DFT results

We ran DFT (r2SCAN) on Pt on the Ti site (Pt_Ti) (site 2 of 3) in TiTaO4 [No. 35] (1/6 substitution) and found that its density of states within about 0.4 eV of the Fermi level is 0.223 states/eV per atom, its spin polarisation near the Fermi level is 55.56 %, its net spin moment of the cell is 3.861 μB and its largest spin moment on one atom is 0.622 μB. When Mg on the Bi site (Mg_Bi) in Ti6ZnBi [No. 200] (1/4 substitution) is calculated with hybrid DFT (HSE06) (remark: doubtful: the average over energy may be far from the value at the Fermi level itself, and can even change the other way), the density of states within about 0.4 eV of the Fermi level is 0.977 states/eV per atom. We ran DFT (r2SCAN) on MoRuGe2 [No. 4] and found that its density of states within about 0.4 eV of the Fermi level is 0.636 states/eV per atom and its energy of mixing from RuGe and MoGe in the P213 structure is 26.54 meV/atom. We ran DFT-PBEsol on ordered W0.8Mo0.2N [No. 187] and found that its density of states within about 0.4 eV of the Fermi level is 0.531 states/eV per atom. When Ba3InGaSn2 [No. 44] is calculated with AM05, the density of states within about 0.4 eV of the Fermi level is 0.472 states/eV per atom. We ran SOGGA on a neutral Hf antisite on the Ti site (Hf_Ti) (site 2 of 3) in HfTi5N6 [No. 123] (48 atoms per supercell) and found that its density of states within about 0.4 eV of the Fermi level is 0.404 states/eV per atom. When MnWN2 [P63/mmc] is calculated with DFT (r2SCAN), the density of states within about 0.4 eV of the Fermi level is 0.200 states/eV per atom, the spin polarisation near the Fermi level is -9.00 % and the largest spin moment on one atom is 4.242 μB. When FePd2Ni5 [No. 55] is calculated with DFT-PBEsol, the density of states within about 0.4 eV of the Fermi level is 1.174 states/eV per atom, the spin polarisation near the Fermi level is -54.77 % and the largest spin moment on one atom is 2.959 μB.